Computed values

In1 Ru2 Sc3 (P4/mmm) by DFT-r2SCAN → formation energy -0.64 eV/atom